r²SCAN run on CaVB4 (space group P6/mmm) finished: ρ(300 K) for 8 nm × 8 nm wire from r2SCAN = 27.8 μΩ-cm
r²SCAN run on Th2Zr3B10 (space group P6/mmm, No. 191) finished: ρ(300 K) for 8 nm × 8 nm wire from r2SCAN = 42.0 μΩ-cm
r²SCAN run on K3Pd4Au11 (space group P6/mmm) finished: ρ(300 K) for 8 nm × 8 nm wire from r2SCAN = 34.2 μΩ-cm
r²SCAN run on β-PdZn (space group P4/mmm, No. 123) finished: ρ(300 K) for 8 nm × 8 nm wire from r2SCAN = 12.1 μΩ-cm
r²SCAN run on BaHg (space group Pm-3m, No. 221) finished: ρ(300 K) for 8 nm × 8 nm wire from r2SCAN = 34.0 μΩ-cm
r²SCAN run on Li2PdPtH2 (space group Pmmm, No. 47) finished: ρ(300 K) for 8 nm × 8 nm wire from r2SCAN = 6.1 μΩ-cm
r²SCAN run on YThSb2 (space group R-3m, No. 166) finished: ρ(300 K) for 8 nm × 8 nm wire from r2SCAN = 45.3 μΩ-cm
r²SCAN run on L12 ScAl3 (space group Pm-3m) finished: ρ(300 K) for 8 nm × 8 nm wire from r2SCAN = 26.3 μΩ-cm, electronic contribution to the thermal conductivity at room temperature = 116 W/m·K
r²SCAN run on V2CAs (space group P63/mmc) finished: ρ(300 K) for 8 nm × 8 nm wire from r2SCAN = 32.5 μΩ-cm
r²SCAN run on Ir3Be2Si (space group P-3m1, No. 164) finished: ρ(300 K) for 8 nm × 8 nm wire from r2SCAN = 17.6 μΩ-cm
r²SCAN run on IrTe2 (iridium ditelluride) (space group P-3m1, No. 164) finished: ρ(300 K) for 8 nm × 8 nm wire from r2SCAN = 53.1 μΩ-cm
r²SCAN run on potarite (PdHg) finished: ρ(300 K) for 8 nm × 8 nm wire from r2SCAN = 16.3 μΩ-cm